| Formula | Space group | Case | Functional | Remark | Work function change relative to the clean surface [eV] |
|---|---|---|---|---|---|
| cubic Cu | Fm-3m, cubic | gallium impurity atom on the (111) facet, unreconstructed stepped (332) surface, 11.7 Å wide terraces, close-packed B steps with triangular microfacets, decorated with one Ga adatom every 7.6 Å along the edge | GGA-PBEsol | converged only to about 0.04 eV | 0.02 |